* Ag2FePd8 (space group C2/m, #12): r2SCAN magnetization 0.39 T, degree of spin polarisation at the Fermi energy -58 %
* LaPdGa3 (space group Cmcm): r2SCAN wavelength of the reflectance dip 460 nm, reflectance at the dip 47 %
* CrMoV2 (space group F-43m, #216): r2SCAN plasma frequency 7.12 eV, root-mean-square Fermi velocity 5.23 ×10⁵ m/s, figure of merit ρ_0λ 5.85 ×10⁻¹⁶ Ω m²
* As2LiPdSr (space group I-4m2, #119): r2SCAN mean atomic volume 19.7 Å³ per atom
* SrRuF6 (space group C2): r2SCAN Curie-Weiss temperature θ_CW -3.1 K
* Ta2BS (space group P63/mmc): r2SCAN Fermi-level density of states g(E_F) in the presence of SOC 0.28 per eV per atom, E_coh (SOC) 6.98 eV atom⁻¹
* AlHfSi (space group Cmcm, #63): r2SCAN C_abs/V of a small sphere in water (400–700 nm) 9.7 μm²/μm³, C_abs/V of a small sphere in water (700–1350 nm) 6.2 μm²/μm³
* MnAu2Zn6 (space group C2/m): r2SCAN product of resistivity and electron mean free path along the least favourable axis 19.7 ×10⁻¹⁶ Ω m²